Crystal & Space group & Method & Result & measured \\
\hline
Ca2LaNi8Pt & R-3m, #166 & r2SCAN & Pt 5d orbital occupancy per atom 9.3; occupied Pt 5d band center relative to the Fermi level -3.65 eV & - \\
Ca2GaGeN & P21/m & r2SCAN & mh* along b 0.082 m_0; hole effective mass mh* at 3° from [001] 0.96 m_0; valence-band hole effective mass at an angle of 3° to the reciprocal axis a* 1.4 m_0 & - \\
Y6RuI10 & P-1, #2 & HSE06 & computed minimum vertical gap between the valence and conduction bands 0.75 eV; bandgap calculated with spin–orbit coupling (SOC) 0.68 eV; computed minimum vertical band gap in the presence of SOC 0.74 eV & - \\
InTa4Te6Se2 & Imm2, #44 & r²SCAN+rVV10 & electron effective mass 1.90 m_0 & - \\
RbHTeOF4 & C2/c & r2SCAN & G 8.9 GPa; Young's modulus 23.1 GPa; Poisson ratio (ν) 0.29; calculated density 3.86 g cm⁻³; bulk modulus of elasticity 18.7 GPa; universal anisotropy index (5G_V/GR + KV/KR − 6) 1.4 & - \\
Rb2K2V2O7 & C2/m, #12 & r2SCAN & hole eff. mass (a direction) 4.8 m_0; mh* along b 7.8 m_0; hole effective mass mh* normal to the (001) plane 21 m_0 & - \\
Mn2Zn & I4/mmm, #139 & r2SCAN & interband part of Im ε(ω) at a photon energy of 0.5 eV 14; interband part of Im ε(ω) at a photon energy of 0.75 eV 46; interband part of Im ε(ω) at a photon energy of 1 eV 43; interband part of Im ε(ω) at a photon energy of 1.25 eV 33; interband part of Im ε(ω) at a photon energy of 1.5 eV 23; interband part of Im ε(ω) at a photon energy of 2 eV 17 & - \\
CsP5 & Pmc21, #26 & r²SCAN+rVV10 & electron effective mass 1.10 m_0 & - \\
Hf2Mn3Ni & R-3m, #166 & r2SCAN & magnitude of CQ(Mn) 24.8 MHz; Mn NQR frequency ν_NQR (highest line) 7.43 MHz; principal component of the electric field gradient at the nickel site -3.20 ×10²¹ V/m²; Ni-site field-gradient asymmetry parameter 0.00; magnitude of CQ(Ni) 12.6 MHz; Ni NQR frequency ν_NQR (highest line) 6.28 MHz & - \\
TaCoRhGa & F-43m, #216 & r2SCAN & average Ta Bader charge 1.30 e; average Co Bader charge -0.25 e; average Rh Bader charge -1.24 e; average Ga Bader charge 0.19 e & - \\
TlAgBe2F6 & C2/c, #15 & r2SCAN & formation enthalpy -2.72 eV atom⁻¹ & - \\
Ni3InSn5 & C2/m & r2SCAN & Ni-3d N(EF) per eV per Ni atom 0.24; In-5s N(EF) per eV per In atom 0.059; In-5p N(EF) per eV per In atom 0.19; Sn-5s N(EF) per eV per Sn atom 0.057; Sn-5p N(EF) per eV per Sn atom 0.24 & - \\
BaLaGe & Cmcm & r2SCAN & Ge 4s orbital occupancy per atom 1.5; occupied Ge 4s band center relative to the Fermi level -7.44 eV; Ge 4p orbital occupancy per atom 3.5; occupied Ge 4p band center relative to the Fermi level -1.25 eV & - \\
PdPuCl6 & C2/m, #12 & r²SCAN+rVV10 & shortest Pd–Cl distance 2.33 Å; shortest Pu–Cl distance 2.51 Å & - \\
Cr2MnAl & P4mm & r2SCAN & L* (CIELAB colour) 75; colour parameter a* 1; CIELAB b* (+ yellow, − blue) -1; CIE 1976 a,b chroma 1 & - \\
BaLaNiS3 & Cmcm & r²SCAN+rVV10 & DOS-weighted average of E − E_VBM over occupied Ni 3d states -1.61 eV; S 3p orbital occupancy per atom 4.9; DOS-weighted average of E − E_VBM over occupied S 3p states -3.20 eV & - \\
BaBi2F12 & P1 & HSE06 & computed Eg 4.62 eV & - \\
D019 Fe3Ge & P63/mmc & r2SCAN & slope of ln(magnetic moment) vs. ln(volume) 0.87; bulk modulus of elasticity 136 GPa & - \\
Au3TaSe4 & P-43m & r²SCAN+rVV10 & elastic stiffness C11 66.9 GPa; elastic stiffness C12 19.0 GPa; elastic stiffness C44 12.6 GPa & - \\
Sc2Zr5O13 & R3, #146 & r2SCAN & ab-plane hole mass 8.0 m_0; hole eff. mass (c direction) 2.8 m_0 & - \\
C6H18MgN4O12S2 & P-1, #2 & r²SCAN+rVV10 & shortest Mg–O distance 2.04 Å & - \\
Ti5Re4Ga & P4/mmm & r2SCAN & L* (CIELAB colour) 77; colour parameter a* 0.00; CIELAB b* (+ yellow, − blue) 0.00; CIE 1976 a,b chroma 0.00 & - \\
ZrPdZnAl & F-43m, #216 & r2SCAN & reflection dip wavelength λ_dip 510 nm; reflectivity at the dip 41 % & - \\
Tl2SrP2O6 & C2/m & r2SCAN & energy above the convex hull 43 meV atom⁻¹; cohesive energy Ec 4.94 eV atom⁻¹; calculated density 5.94 g cm⁻³; ΔEf with SOC -2.202 eV atom⁻¹ & - \\
LaNi2Cu3 & P6/mmm, #191 & r2SCAN & La 5d orbital occupancy per atom 2.5; occupied La 5d band center relative to the Fermi level -2.94 eV; La 4f orbital occupancy per atom 0.2; occupied La 4f band center relative to the Fermi level -2.02 eV; Ni 3d orbital occupancy per atom 8.9; occupied Ni 3d band center relative to the Fermi level -1.58 eV & - \\
RbLiPbBr4 & P21/m, #11 & r²SCAN+rVV10 & magnitude of CQ(Li) 0.020 MHz; Li NQR frequency ν_NQR (highest line) 0.011 MHz; principal component of the electric field gradient at the lead site 16.7 ×10²¹ V/m²; Pb-site field-gradient asymmetry parameter 0.54 & - \\
S & C2 & r²SCAN+rVV10 & G 8.9 GPa; Young's modulus 22.1 GPa; Poisson ratio (ν) 0.25; calculated density 2.12 g cm⁻³; bulk modulus of elasticity 11.5 GPa; universal anisotropy index (5G_V/GR + KV/KR − 6) 2.6 & S (Fddd): Young's modulus 19.5 GPa, bulk modulus 7.8 GPa (298 K); S (amorphous, glassy): shear modulus 2.1 GPa (273 K), Poisson's ratio 0.379 (273 K); S (rhombic α, Fddd): density 2.07 g/cm³ (293 K) \\
Pt2ZnAl & I4/mmm, #139 & r2SCAN & formation enthalpy -0.85 eV atom⁻¹ & - \\
Rb2Pm2HfTe6 & C2/m, #12 & r²SCAN+rVV10 shifted to the HSE06 gap & refractive index in the long-wavelength limit 2.63; optical dielectric constant 6.92; index of refraction at 589 nm 3.33; birefringence Δn at long wavelengths 0.320; birefringence at 589 nm 0.932; direct optical absorption onset E_onset at 1 μm⁻¹ 2.21 eV & - \\
C16H30N4O2S2 & P-1, #2 & HSE06 & computed Eg 3.84 eV & - \\
RaLaBr5 & C2/c, #15 & r²SCAN+rVV10 & energy above the convex hull 1 meV atom⁻¹; cohesive energy Ec 4.29 eV atom⁻¹; calculated density 5.56 g cm⁻³; ΔEf with SOC -2.386 eV atom⁻¹ & - \\
LaCu2GaP & I4mm & r2SCAN & average volume of lanthanum atoms by Bader partitioning 21.0 Å3; average volume of copper atoms by Bader partitioning 14.2 Å3; average volume of gallium atoms by Bader partitioning 16.7 Å3; average volume of phosphorus atoms by Bader partitioning 20.2 Å3 & - \\